{"formula": "S", "sg": "C2/c", "case": "[010]–[001] shear strain: +1.5%", "xc": "TM", "electron band mass [m₀]": 0.54}
{"formula": "C28H22O2S4", "sg": "P21/c", "xc": "r2SCAN+rVV10", "electron band mass [m₀]": 2.74}
{"formula": "wurtzite CdTe", "sg": "P6₃mc", "xc": "mTASK", "electron band mass [m₀]": 0.13, "experiment": "CdTe (zincblende, F-43m): electron mass 0.096 m_e (298 K)"}
{"formula": "ZnInPS", "sg": "R3m", "xc": "DFT-HSE06", "electron band mass [m₀]": 0.15}
{"formula": "PbMg2ZnTe4", "sg": "Pmm2", "xc": "AM05", "electron band mass [m₀]": 0.51}
{"formula": "Ga₂S₂Te", "sg": "I4₁md", "case": "under uniaxial strain of +1% in the [100] direction", "xc": "TASK", "remark": "doubtful: the cell may not be fully relaxed", "electron band mass [m₀]": 0.53}
{"formula": "KF₅", "sg": "I4₁/amd", "xc": "HLE17", "electron band mass [m₀]": 0.52}
{"formula": "ZrPb₂O₂Se₂", "sg": "I4/mmm", "xc": "mBJ", "electron band mass [m₀]": 0.37}